First-principles data

crystal & symmetry & system & method & remark & CBM effective mass [mₑ] \\
\hline
AuPO4 & C2/c & - & HSE & - & 4.14 \\
Rb4KF5 (rubidium potassium fluoride) & I4/mmm & - & r²SCAN & - & 0.49 \\
AgAu3Hg4SeS3 & P1 & - & GGA-PBEsol & - & 0.20 \\
LiLuTe2 (lithium lutetium telluride) & P-3m1 & - & GGA-PBEsol & - & 0.41 \\
MgCdZn2Te4 (magnesium cadmium zinc telluride) & P3m1 & - & r2SCAN+rVV10 & - & 0.13 \\
LiSr4TaNb2O12 & I4/mmm & - & r²SCAN & - & 0.83 \\
MgCdZn2O4 & I-4m2 & - & HSE & - & 0.23 \\
Ba2ZnSb2 (barium zinc antimonide) & Cmc2_1 & - & GGA-PBEsol & doubtful: the gap is so narrow that the bands may be inverted & 0.36 \\
MgLaInSiO6 & I-4 & - & r²SCAN & - & 0.46 \\
NaAuBr2 (sodium gold bromide) & R-3m & - & vdW-DF2 & - & 0.43 \\
NaGaSi & P63/mmc & - & r2SCAN+D3(BJ) & - & 0.37 \\
SnGeBi4Te8 & P2/m & two-dimensional (2D) nanosheet, 2-layer & r²SCAN & - & 0.10 \\